At the Stillinger-Weber (force field) level, ordered Cd0.25Hg0.75Se0.75Te0.25 (space group R3m) shows a stiffness matrix element C44 of 17.77 GPa, a Poisson's ratio from the Hill-averaged bulk and shear moduli of 0.324, an isotropic aggregate VP of 3.152 km/s, a speed of sound (shear waves, polycrystal) of 1.609 km/s and a Debye temperature (elastic) of 173.8 K.
According to PET-OMat-S+D3(BJ) (machine-learned potential), SrMg5Sb4 (space group P-3m1) has a stiffness matrix element C44 of 23.20 GPa, a Poisson's ratio from the Hill-averaged bulk and shear moduli of 0.299, an isotropic aggregate VP of 4.147 km/s, a speed of sound (shear waves, polycrystal) of 2.221 km/s and a Debye temperature (elastic) of 245.2 K.